Compound & System & Functional & Remark & ETS − E(separated reactants) [eV] & Ea from the adsorbed state [eV] & TS energy on the inhibited surface relative to that on the uninhibited surface, each at its best site [eV] \\
\hline
a-Si3N4 slab terminated by NH2 (4.3 nm⁻²) and NH (4.3 nm⁻²) & reaction N-H* + HfCl4 → N-HfCl3* + HCl at a full inhibitor layer of pivalic acid (bound by tBuCOOH + NH2* → C5H9O2* + NH3; 3.4 per nm²), 1.16 nm² supercell & HSE06-D3(BJ)//r2SCAN+rVV10 & not checked against measurements; from a constrained structure, not a true saddle; its edge-sharing tetrahedra may be unusually reactive; one patch of a glass that a learned potential made; the slab has a lower form & 3.07 & 3.52 & 4.57 \\